Calculated properties

Cl6 Ir1 Mg1 Rb1 (No. 149) by r2SCAN (remark: doubtful) -> hole mass (harmonic mean over directions) 3.594 m_e
Ba1 S4 Ti1 (No. 15), -1% (100) biaxial strain by r2SCAN (remark: doubtful) -> hole mass (harmonic mean over directions) 1.106 m_e